A Na dopant on an In site in cubic In2O3 (indium site of C2 point symmetry, defect with charge -2 e) was studied in r²SCAN + T-matrix (remark: not checked against measurements; the defect's scattering is probably a little low; a charged defect's resonance can depend on the cell's size; the change in the bonds probably reaches beyond the atoms calculated), where its lowest frequency of resonant phonon scattering, identified from phase shifts, sharp or broad equals 4.8 THz.